Simulation summary

Q: What does r²SCAN give for a Pt-on-Si substitution in α-quartz SiO2 (ground-state structure at each charge state q) (remark: the supercell may bias an open shell's anisotropy; not checked against measurements)?
A: The dE_f/dε for biaxial strain in the (001) plane, tension positive, q = 0 is -74 meV/%, the dE_f/dε for uniaxial stress ∥ [100] (ε > 0 in tension, q = 0, min. over orientations) is -42 meV/% and the strain derivative of the defect formation energy for uniaxial stress along [100] (tensile strain positive), charge state 0, maximum over defect orientations is -11 meV/%.

Q: What does PBE0-D3(BJ) give for gaseous SnH3Br?
A: The total dipole moment is 2.28 D, the orbital energy of the HOMO is -8.15 eV, the calculated frontier orbital energy gap is 6.94 eV, the vibrational zero-point energy is 54.9 kJ/mol, the standard absolute molar entropy, 298 K is 288 J/(mol K) and the harmonic frequency of the strongest IR band is 687 1/cm.

Q: What does ωB97M-V//r2SCAN+rVV10 give for the reaction Al* + 3 F* + HCOOH(g) → Al vacancy + AlF2(HCOO)(g) + HF(g) at a top Al atom (originally bonded to 3 O and 3 F) on fluorinated α-Al2O3(0001), with 15.3 F per nm² (1.37 nm² cell) (remark: r2SCAN+rVV10 missed its lab check on which materials etch)?
A: The overall reaction energy per removed atom is 4.33 eV.

Task: estimate the ωB97M-V//r2SCAN+rVV10 result for ClF3 adsorbed on Si0.5Ge0.5(100)-(2×1), with one H on each dimer atom (coverage 0.82 per nm², intact) (remark: not checked against measurements; one random arrangement of the alloy; at best metastable, as a reacted form is lower in r2SCAN+rVV10).
Answer: adsorption energy, negative when adsorption is favourable 0.09 eV